DFT results

Ti3Zn3N (space group Fd-3m), Mo replacing Ti (Mo(Ti)), 1 out of 12 by r2SCAN -> ΔE_sub 0.94 eV
Pd2B (space group Pnnm), Mo replacing Pd (Mo(Pd)), 1 out of 16 by PBEsol -> ΔE_sub 1.60 eV
BaCa3Ir (space group R-3m), K replacing Ba (K(Ba)), 1 out of 7 by PBEsol -> ΔE_sub 0.27 eV
Fe3B4 (space group Immm), C substituting for B (9-fold site), 1 in 20 by PET-OMat-S (machine-learned potential) -> ΔE_sub 1.89 eV
CuCo2Te4 (space group I4_1/amd), Sb replacing Te (Sb(Te)), 1 out of 16 by PBEsol -> ΔE_sub 0.32 eV
CsLiHgTe2 (space group I-4m2), Au replacing Hg (Au(Hg)), 1 out of 5 by PBEsol -> ΔE_sub 0.81 eV
In2GeSiO7 (space group Cm), Ti replacing In (Ti(In)), 1 out of 6 by PET-OMat-S (machine-learned potential) -> ΔE_sub -3.42 eV
PuRh3 (space group Pm-3m), Sn replacing Rh (Sn(Rh)), 1 out of 24 by r²SCAN-L (remark: doubtful: it includes the strain energy of another functional's geometry) -> ΔE_sub -13.16 eV
ZrSnS3Se (space group P3m1), Sb replacing Sn (Sb(Sn)) (site 1 of 2), 1 out of 6 by r²SCAN+D3(BJ) -> ΔE_sub 1.14 eV
skutterudite iridium triarsenide, Co replacing Ir (Co(Ir)), 1 out of 8 by HSE06 (remark: doubtful: it includes the strain energy of another functional's geometry) -> ΔE_sub 1.30 eV
Ti2NbAl9 (space group I4/mmm), Hf replacing Ti (Hf(Ti)), 1 out of 8 by HSE06 (remark: doubtful: it includes the strain energy of another functional's geometry) -> ΔE_sub 0.11 eV
stannite Cu2HgSiTe4, Ru replacing Hg (Ru(Hg)), 1 out of 4 by r2SCAN -> ΔE_sub 1.79 eV
ordered Sn0.4Si0.1Ge0.5 (space group Cm), Bi replacing Sn (Bi(Sn)) (site 2 of 4), 1 out of 12 by HSE06 -> ΔE_sub 1.03 eV
Ga7P2As4Sb (space group R3m), Si replacing Ga (Si(Ga)) (site 3 of 7), 1 out of 21 by r²SCAN+rVV10 (remark: doubtful) -> ΔE_sub 1.34 eV
MgHfZn2 (space group Fm-3m), Li replacing Mg (Li(Mg)), 1 out of 8 by r²SCAN+SOC -> ΔE_sub -0.09 eV
B5P3AsSb (space group R3m), Si replacing P (Si(P)) (site 3 of 3), 1 out of 12 by WC (remark: doubtful: it includes the strain energy of another functional's geometry) -> ΔE_sub 1.08 eV
chalcopyrite ZnSiP2 (space group I-42d), Rh substituting for Zn, 1 in 8 by PET-OMat-S (machine-learned potential) -> ΔE_sub 0.81 eV
AgInTe2 (silver indium telluride) (space group Pna2_1), Cd replacing In (Cd(In)), 1 out of 8 by HSE06 (remark: doubtful: it includes the strain energy of another functional's geometry) -> ΔE_sub 0.77 eV
Ag2ZnSnS3Te (space group P1), As replacing S (As(S)) (site 2 of 2), 1 out of 15 by HSE06 (remark: doubtful: it includes the strain energy of another functional's geometry) -> ΔE_sub 1.80 eV
Ga7AlP3As5 (space group Cm), S substituting for P (site 3 of 3), 1 in 6 by LDA (remark: doubtful: it includes the strain energy of another functional's geometry) -> ΔE_sub 0.15 eV
USeO5 (space group P2_1/m), P replacing O (P(O)) (site 1 of 3), 1 out of 20 by MACE-MPA-0 (machine-learned potential) (remark: doubtful: it includes the strain energy of another functional's geometry) -> ΔE_sub 4.24 eV
infinite-layer SrCuO2, Te replacing Cu (Te(Cu)), 1 out of 8 by vdW-DF-cx (remark: doubtful: it includes the strain energy of another functional's geometry) -> ΔE_sub -0.04 eV
delta-molybdenum mononitride (space group P6_3mc), Al replacing Mo (Al(Mo)) (site 1 of 2), 1 out of 16 by LDA (remark: doubtful: it includes the strain energy of another functional's geometry) -> ΔE_sub 0.37 eV
ordered CuAlS0.5Te1.5 (space group C2), Cl replacing S (Cl(S)), 1 out of 4 by MACE-MPA-0 (machine-learned potential) -> ΔE_sub 0.48 eV
half-Heusler TiPtGe (space group F-43m), vanadium replacing Ti, 1 out of 8 by MACE-MPA-0 (machine-learned potential) -> ΔE_sub 1.59 eV
kyanite (Al2SiO5), Ir replacing Al (Ir(Al)) (site 1 of 4), 1 out of 8 by BLYP (remark: doubtful: it includes the strain energy of another functional's geometry) -> ΔE_sub 7.38 eV
Pt2B (space group P6_3/mmc), Ru replacing Pt (Ru(Pt)), 1 out of 16 by BLYP (remark: doubtful: it includes the strain energy of another functional's geometry) -> ΔE_sub 0.48 eV
NbPt12Al3 (space group P4/mmm), Cd replacing Al (Cd(Al)) (site 2 of 2), 1 out of 6 by HSE06 -> ΔE_sub 2.12 eV
ScAsTe (space group P4/nmm), P replacing As (P(As)), 1 out of 8 by PBEsol -> ΔE_sub 0.05 eV
Cr3C2 (chrome carbide) (space group Cmcm), Sb replacing Cr (Sb(Cr)) (site 1 of 2), 1 out of 18 by AM05 (remark: doubtful: it includes the strain energy of another functional's geometry) -> ΔE_sub 6.11 eV
MnPd9Au2 (space group P4/mmm), Pt replacing Au (Pt(Au)), 1 out of 8 by r2SCAN -> ΔE_sub 0.25 eV
La2PtPd3Al4 (space group P-4m2), Ga substituting for Al (site 2 of 3), 1 in 16 by r2SCAN -> ΔE_sub 0.08 eV